DFT results

Formula; Method; Remark; Result
Σ73 (981)[-111] symmetric tilt grain boundary in fcc Cu; r2SCAN; "this method missed its lab check; may include another fault beside the boundary; a lower structure may exist; may depend on the cell's size"; "GBE 0.607 J/m²; excess volume divided by interface area, δV 0.16 Å"
Σ59 (3 3 10)[1-10] symmetric tilt grain boundary in bcc Mo; r2SCAN; this method missed its lab check; "GBE 2.207 J/m²; excess volume divided by interface area, δV 0.29 Å"
Σ = 3 (771)/(113) asymmetrical tilt boundary about [1-10] in germanium with the diamond cubic structure; PBEsol; "not checked against measurements; a lower structure may exist"; grain boundary formation energy 0.281 J/m²
Σ5 (790)/(11 -3 0)[001] asymmetric tilt grain boundary in bcc W; PBEsol; the same calculation in r2SCAN missed its lab check; grain boundary formation energy 2.765 J/m²
asymmetric 40.5° grain boundary (5 -14 3)/(-5 -13 6) (Σ23) in fcc Al; RPBE; "not checked against measurements; sensitive to the k-points"; GBE 0.57 J/m²
Σ61 (11 1 0)[001] symmetric tilt grain boundary in bcc Ta; PBEsol; the same calculation in r2SCAN missed its lab check; grain boundary formation energy 0.948 J/m²
Σ65 (810)[001] symmetric tilt grain boundary in fcc Ir; RPBE; the same calculation in r2SCAN missed its lab check; grain boundary formation energy 1.717 J/m²
Σ13 (510)[001] symmetric tilt grain boundary in CsCl-type RhAl; RPBE; not checked against measurements; grain boundary formation energy 1.149 J/m²
Σ83 (735)[11-2] symmetric tilt grain boundary in fluorite CoSi2; PBEsol; "not checked against measurements; may include another fault beside the boundary; a lower structure may exist; may depend on the cell's size"; grain boundary formation energy 1.132 J/m²
Σ19 (331)[1-10] symmetric tilt grain boundary in rock-salt TaC; RPBE; not checked against measurements; grain boundary formation energy 1.813 J/m²
Σ7 (41-50) twin boundary in WC-type WC; RPBE; not checked against measurements; grain boundary formation energy 3.014 J/m²
the (41-54) twin boundary in hcp Ru; PBEsol; the same calculation in r2SCAN missed its lab check; grain boundary formation energy 2.309 J/m²
Σ3 (22-1)/(001)[1-10] asymmetric tilt grain boundary in CsCl-type NiAl; r2SCAN; not checked against measurements; "GBE 0.659 J/m²; excess volume divided by interface area, δV 0.25 Å"
Σ13 (510)[001] symmetric tilt grain boundary in diamond-cubic Si; PBEsol; "not checked against measurements; a lower structure may exist"; grain boundary formation energy 0.583 J/m²
Σ83 (119)[1-10] symmetric tilt grain boundary in rock-salt TiN; PBEsol; not checked against measurements; grain boundary formation energy 2.362 J/m²
the Σ21 (541)[-111] symmetric tilt grain boundary in CsCl-type RuAl; r2SCAN; not checked against measurements; "GBE 1.627 J/m²; excess volume divided by interface area, δV 0.28 Å"
hcp Zr (20-23)[1-210] symmetric tilt boundary; r2SCAN; this method missed its lab check; "GBE 0.572 J/m²; excess volume divided by interface area, δV 0.04 Å"
Σ21 (4-21)[11-2] symmetric tilt grain boundary in fluorite NiSi2; PBEsol; not checked against measurements; grain boundary formation energy 0.990 J/m²
the (21-33) twin boundary in hcp Ti; RPBE; "the same calculation in r2SCAN missed its lab check; a lower structure may exist; may depend on the cell's size; the boundary is a wide layer"; grain boundary formation energy 0.738 J/m²
m-HfO2 (122) twin boundary; HSE06; not checked against measurements; grain boundary formation energy 1.342 J/m²
(30-34) twin boundary of WC-structured TaN; r2SCAN; "not checked against measurements; a lower structure may exist"; "grain boundary formation energy 2.618 J/m²; V_exc/A 0.38 Å"